Sn on Si's site next to Te on Si's site in diamond cubic Si in Fd-3m (charge +1, spin 1/2, about C3v symmetry, nucleus: Si with 3 Si at 2.33 to 2.34 Å and 1 Te at 2.63 Å, with the most spin, mean of 3 alike) was studied in r2SCAN on HSE06 geometries (remark: probably depends on the cell's size; the isotropic part lacks core polarization), where its isotropic part of the ²⁹Si hyperfine tensor equals -20.3 MHz and its anisotropic ²⁹Si hyperfine constant b (A∥ = a + 2b) equals -10.9 MHz.
the Ru(C6H6)(chd)* → Ru(cyclo[CCHCHCHCHCH])(chd)* + H* step on the (10-15) facet of Ru with a preadsorbed CO layer of 5.9 per nm² (1.69 nm² cell, chd: 1,3-cyclohexadiene) was studied in harmonic transition-state theory on rev-vdW-DF2 (remark: this method missed its lab check on clean surfaces' barriers; any barrier to entering the layer is left out; may be too fast, as any rise to the separated fragments isn't counted), where its log10 γ (reaction probability per gas-phase collision with the surface, no blocking by the layer, 300 °C) equals 0.0.